(100) monoclinic SnSi₃ surface [C2/m], slab thickness 6.6 Å, H-passivated / rev-vdW-DF2 / ionisation energy 4.92 eV
MgO, Sb dopant on a Mg site (Sb_Mg), 1 out of 16 / DFT-PBEsol / a-axis length 4.301 angstrom / average distance from the dopant site to its 6 nearest neighbors 2.315 angstrom / atomic volume change ΔΩ/Ω0 6.651 %